According to r²SCAN+rVV10, C14H20Cl2N2Na2O7S2 in C2 has an average net Bader charge per Na atom of 0.90 e, an average net Bader charge per C atom of -0.05 e, an average net Bader charge per O atom of -1.34 e, an average net Bader charge per N atom of -1.16 e, an average net Bader charge per H atom of 0.22 e and an average net Bader charge per S atom of 3.15 e.

According to r2SCAN, intermetallic LaMg2Zn2In2 in R-3m, rhombohedral has an average net Bader charge per La atom of 1.38 e, an average net Bader charge per Mg atom of 1.39 e, an average net Bader charge per Zn atom of -0.52 e and an average net Bader charge per In atom of -1.56 e.

At the r2SCAN level, NiSn4 in Ccce shows an average net Bader charge per Ni atom of -0.49 e and an average net Bader charge per Sn atom of 0.12 e.

At the r2SCAN level, U4PdGa12 in Im-3m shows an average net Bader charge per U atom of 1.26 e, an average net Bader charge per Pd atom of -0.79 e and an average net Bader charge per Ga atom of -0.36 e.

According to r2SCAN, intermetallic Lu3Ir in Pnma, orthorhombic has an average net Bader charge per Lu atom of 1.04 e and an average net Bader charge per Ir atom of -3.11 e.

At the r2SCAN level, Rb2NaAgF6 (rubidium sodium silver fluoride) in Fm-3m, cubic shows an average net Bader charge per Rb atom of 0.91 e, an average net Bader charge per Na atom of 0.90 e, an average net Bader charge per Ag atom of 1.56 e and an average net Bader charge per F atom of -0.72 e.

At the r2SCAN level, intermetallic Mg3MnPd12 in P4/mmm, tetragonal shows an average net Bader charge per Mg atom of 1.62 e, an average net Bader charge per Mn atom of 0.98 e and an average net Bader charge per Pd atom of -0.49 e.

At the r²SCAN+U level, Li6CrO5Br in I-4m2 shows an average net Bader charge per Li atom of 0.90 e, an average net Bader charge per Cr atom of 2.07 e, an average net Bader charge per Br atom of -0.87 e and an average net Bader charge per O atom of -1.31 e.

At the r2SCAN level, intermetallic MnNi6Al5 in Cmmm, orthorhombic shows an average net Bader charge per Mn atom of 0.59 e, an average net Bader charge per Ni atom of -1.64 e and an average net Bader charge per Al atom of 1.85 e.

According to r²SCAN+rVV10, C3H18N3Na3O9S3 in R-3 has an average net Bader charge per Na atom of 0.89 e, an average net Bader charge per C atom of 0.87 e, an average net Bader charge per O atom of -1.26 e, an average net Bader charge per N atom of -1.30 e, an average net Bader charge per H atom of 0.60 e and an average net Bader charge per S atom of -0.30 e.

According to r2SCAN, intermetallic Y6Ag5Ga in Cmmm, orthorhombic has an average net Bader charge per Y atom of 1.59 e, an average net Bader charge per Ag atom of -1.57 e and an average net Bader charge per Ga atom of -1.69 e.

According to r2SCAN, Mg2WO5 (magnesium tungsten oxide) in Cmcm, orthorhombic has an average net Bader charge per Mg atom of 1.77 e, an average net Bader charge per W atom of 3.18 e and an average net Bader charge per O atom of -1.34 e.

According to r2SCAN, intermetallic Y2Cu2Ag in Cmmm, orthorhombic has an average net Bader charge per Y atom of 1.63 e, an average net Bader charge per Cu atom of -0.97 e and an average net Bader charge per Ag atom of -1.31 e.

According to r2SCAN, La6Ir3Se in P21/m has an average net Bader charge per La atom of 1.30 e, an average net Bader charge per Ir atom of -2.12 e and an average net Bader charge per Se atom of -1.43 e.

According to r2SCAN, Li2Mn3PuS6 in C2/m has an average net Bader charge per Li atom of 0.90 e, an average net Bader charge per Mn atom of 1.30 e, an average net Bader charge per Pu atom of 1.89 e and an average net Bader charge per S atom of -1.27 e.

According to r²SCAN+rVV10, C2H7N7O in P2_1/c, monoclinic has an average net Bader charge per C atom of 1.83 e, an average net Bader charge per H atom of 0.50 e, an average net Bader charge per O atom of -1.30 e and an average net Bader charge per N atom of -0.84 e.

According to r2SCAN, intermetallic NbFe3Al2 in C2/m, monoclinic has an average net Bader charge per Nb atom of 0.81 e, an average net Bader charge per Fe atom of -1.16 e and an average net Bader charge per Al atom of 1.34 e.

At the r2SCAN level, MgPdAuGa in F-43m shows an average net Bader charge per Mg atom of 1.63 e, an average net Bader charge per Pd atom of -0.84 e, an average net Bader charge per Au atom of -1.22 e and an average net Bader charge per Ga atom of 0.43 e.

At the r²SCAN+U level, K4La3PuO8 in R-3m shows an average net Bader charge per K atom of 0.81 e, an average net Bader charge per La atom of 2.03 e, an average net Bader charge per Pu atom of 2.02 e and an average net Bader charge per O atom of -1.42 e.

According to r2SCAN, beta-trisilicon tetranitride has an average net Bader charge per Si atom of 3.21 e and an average net Bader charge per N atom of -2.41 e.

At the r²SCAN+rVV10 level, C4H10Cl2FeN2 in C2/c shows an average net Bader charge per N atom of -1.13 e, an average net Bader charge per H atom of 0.11 e, an average net Bader charge per Fe atom of 1.33 e, an average net Bader charge per C atom of 0.31 e and an average net Bader charge per Cl atom of -0.73 e.

At the r2SCAN level, Sr2MgAu4Al3 in P-4m2 shows an average net Bader charge per Sr atom of 1.42 e, an average net Bader charge per Mg atom of 1.51 e, an average net Bader charge per Au atom of -2.18 e and an average net Bader charge per Al atom of 1.46 e.

According to r2SCAN, MgNbF6 (magnesium niobium fluoride) in C2/m, monoclinic has an average net Bader charge per Mg atom of 1.81 e, an average net Bader charge per Nb atom of 2.77 e and an average net Bader charge per F atom of -0.76 e.

According to r2SCAN, Na3FeSn3S8 (sodium iron tin sulfide) in R-3m, rhombohedral has an average net Bader charge per Na atom of 0.86 e, an average net Bader charge per Fe atom of 1.23 e, an average net Bader charge per Sn atom of 1.56 e and an average net Bader charge per S atom of -1.06 e.

At the r²SCAN+rVV10 level, C13H14N2O3 in P2_1, monoclinic shows an average net Bader charge per C atom of 0.34 e, an average net Bader charge per H atom of 0.07 e, an average net Bader charge per O atom of -1.21 e and an average net Bader charge per N atom of -0.86 e.

According to r²SCAN+rVV10, PaOSeCl in R3m, rhombohedral has an average net Bader charge per Pa atom of 2.60 e, an average net Bader charge per O atom of -1.19 e, an average net Bader charge per Se atom of -0.77 e and an average net Bader charge per Cl atom of -0.64 e.

At the r²SCAN+U level, Ag3PuI2F6 in C2/m, monoclinic shows an average net Bader charge per Ag atom of 0.53 e, an average net Bader charge per Pu atom of 2.93 e, an average net Bader charge per I atom of -0.25 e and an average net Bader charge per F atom of -0.67 e.

At the r²SCAN+rVV10 level, C6H2CaO4S in Pbcm, orthorhombic shows an average net Bader charge per Ca atom of 1.68 e, an average net Bader charge per H atom of 0.10 e, an average net Bader charge per C atom of 0.50 e, an average net Bader charge per O atom of -1.31 e and an average net Bader charge per S atom of 0.36 e.

At the r2SCAN level, PdAuSi (palladium gold silicide) in F-43m, cubic shows an average net Bader charge per Pd atom of -0.29 e, an average net Bader charge per Au atom of -0.62 e and an average net Bader charge per Si atom of 0.91 e.

At the r²SCAN+rVV10 level, Rb2AuH in Cmcm shows an average net Bader charge per Rb atom of 0.77 e, an average net Bader charge per Au atom of -0.75 e and an average net Bader charge per H atom of -0.78 e.

According to r2SCAN, caesium superoxide in C2/m, monoclinic has an average net Bader charge per Cs atom of 0.89 e and an average net Bader charge per O atom of -0.44 e.

At the r2SCAN level, intermetallic Ba3Ca4Ag4 in Immm, orthorhombic shows an average net Bader charge per Ba atom of 1.06 e, an average net Bader charge per Ca atom of 1.14 e and an average net Bader charge per Ag atom of -1.94 e.